Calculated properties

Formula & Case & Method & Remark & Result \\
\hline
amorphous HfO2 with 6.7 OH per nm² & reaction O-H* + Ge2H6 → O-GeH3* + GeH4, 1.19 nm² cell & r2SCAN+rVV10 & this method missed its lab check on barriers; a higher saddle may lie on the way; an approximate top, which may be no true saddle; one patch of a glass that a learned potential made & reaction barrier from the adsorbed state 1.06 eV; ΔETS (vs. separated reactants) 0.43 eV \\
bare TiN(100) & reaction [C8H17S]* + Mo(CO)6 → [C8H17S]Mo(CO)5* + CO at a full inhibitor layer of 1-octanethiol (bound by OctSH → C8H17S* + ½ H2; 5.6 per nm²), less one molecule per cell,, 1.78 nm² cell & r2SCAN+rVV10 & not checked against measurements; from a constrained structure, not a true saddle; its electronic state is in doubt; the reference layer relaxed to a lower form & reaction barrier from the adsorbed state 3.10 eV \\